Computed values

transition-state theory on rev-vdW-DF2//r²SCAN+rVV10 predicts that the etch step Br2(g) → Br (on a further H) + Br (on the site's own Ge and its neighbour Ge), with the surface's Ge-Ge (the named bond) and Ge-Ge and Ge-H parted, which frees HBr (the first reaction of Br2 near the Ge-Ge back bond of (*Ge)(*GeH)GeBr2; once the site has reacted with 1 HBr) on Ge(110) whose top-layer Ge atoms each carry one H (1.36 nm^2 surface supercell) (remark: r2SCAN+rVV10 missed its lab check on barriers; a lower path may exist; another bond may react more easily) has a log10 of the reaction rate per free site (s⁻¹) from the gas at 1 Torr and 25 °C of 3.7, a log10 of the reaction rate per free site (s⁻¹) from the gas at 1 Torr and 250 °C of 3.1, a log10 of the reaction rate per free site (s⁻¹) from the gas at 1 Torr and 600 °C of 2.9, a log10 of the surface reaction rate constant in s⁻¹ at 25 °C, from the adsorbed state of 6.4, a log10 of the surface reaction rate constant in s⁻¹ at 250 °C, from the adsorbed state of 9.1 and a log10 of the surface reaction rate constant in s⁻¹ at 600 °C, from the adsorbed state of 10.5.
HISS predicts that near-interface In_P in the Al<sub>2</sub>O<sub>3</sub>/In-terminated InP(001) system (1.1 Å into the InP from interface 2, the lower cation-terminated (001) face of InP against Al2O3, at a site bonded to 4 In) (remark: one site in one model; shallow levels aren't counted; includes a wider rearrangement of the stack) has an equilibrium trap charge state with the Fermi level at E<sub>v</sub> of InP of 4 e and a stable charge state at the CBM of InP of -1 e.
r²SCAN+rVV10 gives a single Bi adatom at a close-packed step of Ta(110) (remark: this method missed its lab check on barriers; the program warned about an electronic state; the slab's magnetism may be an artefact) an E<sub>a</sub> for hopping on the upper terrace of 0.295 eV, a hopping barrier for interlayer transport down the step, measured from the upper-edge site of 0.899 eV, an additional step-edge barrier for hopping down, taken as descent saddle energy minus terrace saddle energy of 0.633 eV, an interlayer diffusion barrier by the exchange (push-out) mechanism, from the upper step edge of 0.937 eV and a Schwoebel barrier for exchange at the step edge (descent saddle less terrace saddle) of 0.670 eV.
r²SCAN gives the recoil ejection of I from the surface of I-modified Cu(111) (1.5 I nm⁻² added to the bare surface) (iodine at the very top of the slab, attached through 3 I–Cu bonds, recoiling perpendicularly outward, 0 K, 0.66 nm² cell) an average I-Cu bond length to the surface before the kick of 2.67 Å, a QTAIM charge of the kicked I atom prior to the kick of -0.30 e and a mean Bader charge on the bonded Cu neighbors before the kick of 0.06 e.
HSE06//r²SCAN+rVV10 gives the removal of one surface atom as CI4(g) on 4H-SiC(000-1), with one H on each top C atom, after replacing 9.2 H per nm² by I (0.98 nm² cell) (remark: not checked against measurements; an upper bound; on the hexagonally stacked one of this polytype's two terraces; this coverage is unstable against its neighbours, or a lower structure was missed) a removal energy of the most easily removed site found, with surface species providing any ligands of -0.55 eV.
r²SCAN predicts that InGaZnO4 (R3m) with Y on 11.1% of the Zn sites (1.4×10²¹ cm⁻³) (crystal with Ga and Zn in separate layers, periodic array of neutral dopants, at the undoped r2SCAN lattice, no spin-orbit coupling) (remark: not checked against measurements) has a calculated undoped band-gap energy E<sub>g0</sub> of 1.749 eV.
PBEsol on rescaled RPBE geometries predicts that interstitial Cl (Cl<sub>i</sub>) in cubic elemental iron (Fe) (Im-3m) (FM, most stable site, Cl supplied by HCl with H<sub>2</sub> evolved) (remark: not checked against measurements; the small cell strains the interstitial, raising its energy) has an E<sub>sol</sub> (no ZPE) of 5.58 eV and an E<sub>sol</sub> incl. RPBE ZPE of 5.60 eV.
PBEsol at r²SCAN's lattice predicts that a complex of a substitutional Zr impurity at the Y site and the O self-interstitial (Zr<sub>Y</sub>–O<sub>i</sub>) in C-type yttrium(III) oxide (charge state +1, C1 symmetry) has a bond length r(O–O) in the defect center of 1.467 Å.
r²SCAN ΔSCF on r²SCAN+rVV10 geometries gives an F atom (in CF; bonded to C) of reacted CF2 (split into CF (on Si and Ti) and F (on Ti)) on clean C54 TiSi<sub>2</sub>(001) surface (surface concentration Γ = 0.64 nm⁻²) (remark: its lab check passed, but had no case like this; the thin slab distorts; the surface is metastable, as it has a lower form; other products may be lower) a BE(F 1s) relative to the Fermi edge with single-line experimental calibration of 685.46 eV.
HSE predicts that Tc on the Hf site in monoclinic HfO2 (P21/c) (charge 0, spin 3/2, about C1 symmetry, nucleus: Hf with 7 O at 2.05 to 2.27 Å, 3.35 Å from the atom with the most spin) (remark: hardly checked against measurements for such a metal; the isotropic part lacks core polarization) has an A<sub>iso</sub>(¹⁷⁷Hf) of 6.50 MHz and a dipolar ¹⁷⁷Hf hyperfine coupling constant T (A∥ = a<sub>iso</sub> + 2T) of 0.36 MHz.
optB88-vdW on rev-vdW-DF2 geometries predicts that an ordered monolayer of the silanetriol C12H28O3Si (O-H* + R-Si(OH)3 → O-Si(OH)2R* + H2O, R = dodecyl) on hydroxylated monoclinic ZrO2(-111), with 4.5 bridging OH per nm² (remark: this kind of calculation missed its lab check; the silanes aren't cross-linked; at one density or more, includes a rearrangement of the surface; at one density or more, protons moved, so the layer isn't quite the equation's product) has an optimal packing density in terms of energy per molecule, comparing 2.25 and 4.51 of 2.25 molecules/nm².
r²SCAN predicts that a Ga atom (bonded to 5 O; 3.70 Å from the defect) at an O vacancy holding one H (charge -1; as H on metal; the missing O was bonded to 2 Ga and 1 Zn; nearest metals Ga at 1.6 Å, Ga at 1.6 Å, Zn at 2.3 Å, Ga at 2.9 Å and Ga at 3.1 Å) in amorphous Ga-Zn oxide (Ga:Zn = 5:1) (remark: not checked against measurements; a learned potential made the glass; metals trap two of the electrons; without the cell's charged background, about 0.2 eV higher per unit of positive charge; with the core hole its sign may differ) has a Ga 1s BE shift (initial state only) vs. mean Ga BE of the defect-free film of -0.27 eV and an initial-state Ga 1s core-level binding energy shift relative to the same atom in the defect-free structure of -0.15 eV.
harmonic transition-state theory on r²SCAN+rVV10//rev-vdW-DF2 predicts that the reaction AlI3* + CuI* → AlI4* + Cu* on Al/Cu-terminated η2-CuAl(001) (axes b < c < a) (remark: the same calculation in rev-vdW-DF2 missed its lab check on barriers; only an estimate, as no saddle converged; further bonds break past the saddle) has a log10 of the forward rate constant in s⁻¹ at 200 °C, per site at unit coverages of -0.6, a log10 of the forward rate constant in s⁻¹ at 300 °C, per site at unit coverages of 1.8, a log10 of the forward rate constant in s⁻¹ at 400 °C, per site at unit coverages of 3.4 and a log10 of the reverse rate constant in s⁻¹ at 300 °C, per site at unit coverages of 7.4.
r²SCAN on HSE06 geometries gives a complex of a substitutional As impurity at the N site and a substitutional Mn impurity at the Ga site (AsN–MnGa) in wurtzite gallium(III) nitride (charge 0, spin 2, about C3v symmetry, nucleus: As with 3 Ga at 2.30 Å and 1 Mn at 2.31 Å, part of the defect, 2.31 Å from the atom with the most spin) a ⁷⁵As NQCC of 96.5 MHz and a site spin magnetisation (Voronoi-cell integration) of -0.151 electrons.
HSE predicts that a near-interface carbon interstitial in SiO<sub>2</sub>/4H-SiC(1-100) (5.1 Å from interface 2 in the amorphous SiO<sub>2</sub> layer, with 1 O and 1 Si nearest neighbors at charge +2 versus 1 O and 2 Si at charge -2) (remark: one site in one model; a metastable level; includes a wider rearrangement of the stack; this method missed its lab check; includes rebonding) has a vertical charge transition level (charge +1 to 0) above the valence-band maximum of 4H-SiC of 2.86 eV, a Franck-Condon relaxation energy in charge state 0 after the vertical transition from +1 of 1.77 eV and a 1D configuration coordinate offset ΔQ, charge states +1/0 of 22.0 amu^½ Å.
B3LYP-D4/C-PCM predicts that the first transition state in the aqueous cleavage of the Si-Si bond of SiH(OSiH3)2-SiH3 (a cluster model of silicon's native oxide) by HF2⁻ with NH4⁺ (3 further explicit waters, etchant at 1 mol/L, its parts already together, associative path; at this point: Si-F forms and 2 H transfers) has a Si–Si(leaving group) distance of 2.340 Å, an imaginary frequency magnitude of 70 1/cm, an incipient Si–F bond length of 2.598 Å and an angle between the forming bond and the leaving-group bond of 72 degrees.
r²SCAN predicts that a vacant O site near the interface of orthorhombic-phase Hf<sub>0.5</sub>Zr<sub>0.5</sub>O<sub>2</sub>(100) on amorphous Al<sub>2</sub>O<sub>3</sub> (at a depth of 1.9 Å in amorphous Al<sub>2</sub>O<sub>3</sub> from interface 2, 3-fold coordinated by Al) (remark: one site in one model; not converged with the cell's size; a lower structure may be missing; the same calculation in HSE06 missed its lab check) has a CTL (+2/0) relative to the o-Hf<sub>0.5</sub>Zr<sub>0.5</sub>O<sub>2</sub> VBM of 3.05 eV.
RPBE//r²SCAN+rVV10 gives the reaction GaCl3(g) → GaCl2* + Cl* (dissociative adsorption; GaCl2 goes to the As atom and Cl to the Ga atom) at two bonded surface atoms (bare Ga and bare As) on clean GaAs(111)A-2×2 (1.66 nm² cell) (remark: r2SCAN+rVV10 missed its lab check on barriers) an activation barrier from the adsorbed state of 0.19 eV and a transition-state energy relative to the separated reactants of -0.41 eV.
HSE06 ΔSCF gives an O atom (bonded to 1 Ga at 1.97 Å and 2 Hf at 2.09 to 2.16 Å; 2.5 Å from the defect's centre; 0.6 Å into the amorphous HfO2 from the interface) at an O vacancy (charge 0; 0.5 Å into the amorphous In3GaZn2O8 from the interface) in a stack of a-HfO<sub>2</sub> on a-In<sub>3</sub>GaZn<sub>2</sub>O<sub>8</sub> (remark: atoms' shifts narrowly missed their lab check; one small model of the interface) an O 1s core-level shift (CLS) referenced to the same atom in the defect-free cell of -0.21 eV.
RPBE//rev-vdW-DF2 gives the reaction PtF6* + H* → PtF5* + HF* on Si-terminated PtSi(011) (axes b < a < c) precovered with 2.5 H per nm² (cell cross-section 1.58 nm^2) (remark: it may split as it lands; a lower path, on which other bonds change too, may exist; the path may rise further; only an estimate, as no saddle converged; further bonds break past the saddle) an activation barrier with respect to the separately adsorbed reactants of 1.14 eV.
binary-encounter-Bethe (BEB) theory on G0W0 levels//ωB97X-D3(BJ) gives gaseous AlCl2(OEt) (name: dichloro(ethoxo)aluminium) (remark: this method missed its lab check) a peak total electron-impact ionisation cross-section of 16.5 Å².
r²SCAN+rVV10 predicts that the reaction Si-H* + LaCp3 → Si-La(C5H5)2* + CpH (ligand exchange on a hydrogen-ended surface) on Si(100)-(2×1) with a monolayer of hydrogen (one H on every dimerized Si) (slab area 1.18 nm² per cell) (remark: not checked against measurements) has an E<sub>a</sub> (from the adsorbed state) of 1.06 eV, a transition-state energy relative to the separated reactants of 0.31 eV, a reverse activation energy relative to the adsorbed products of 0.03 eV and an overall barrier for reaction and desorption, taken as the largest uphill energy difference from any earlier to any later state of 1.79 eV.
DD-PBE0 on HSE06 geometries predicts that Al on Ge's site next to Al on Ge's site in rutile GeO2 (P42/mnm) (charge -1, spin 1/2, about Cs symmetry, nucleus: O with 2 Ge at 1.85 to 1.88 Å and 1 Al at 1.88 Å, 2.65 Å from the atom with the most spin, mean of 2 alike) has a ¹⁷O Fermi contact term of -3.05 MHz, an A<sub>dip</sub>(¹⁷O) (A∥ = A<sub>iso</sub> + 2A_dip) of -4.37 MHz, a ¹⁷O quadrupole coupling constant of 6.33 MHz and a site spin magnetisation (Voronoi-cell integration) of 0.022 electrons.
r²SCAN + Landauer transport gives Ti impurity at the Σ19 (331)/[1-10] symmetric tilt boundary of fcc Al (on Al sites, solute coverage 1.15 atoms/nm²) (remark: this method missed its lab check on pure metals' clean boundaries; may not be converged) a solute-induced increase in specific grain boundary resistance of 0.096 fΩ m², a specific resistance (resistance × area) of 0.470 fΩ m², a 1 − T̄ (T̄ = mean electron transmission probability) of 39.2 % and a Landauer conductance per unit area of 0.8344 ×10¹⁵ S/m².